Simulation summary

* InGaO3 in R3c, no. 161, under biaxial strain of +1.5% in the (0001) plane: MACE-MPA-0 (machine-learned potential) energy relative to the unstrained cell 5.613 meV/atom, mean in-plane stress, positive in tension 5.160 GPa
* HfSiS in P4/nmm, +2% biaxial strain in the (001) plane, other dimensions held: PBEsol energy relative to the unstrained cell 14.01 meV/atom, mean in-plane stress, positive in tension 6.614 GPa
* HfNbO4 in P-4m2, +1% biaxial strain in the (001) plane: PET-MAD-S 1.6 (machine-learned potential) energy relative to the unstrained cell 3.897 meV/atom, mean in-plane stress, positive in tension 5.739 GPa
* Co7Ge2Si2 in P3m1, no. 156, under biaxial strain of -1% in the (10-10) plane: PET-OMat-S (machine-learned potential) energy relative to the unstrained cell 1.792 meV/atom, mean in-plane stress, positive in tension -2.312 GPa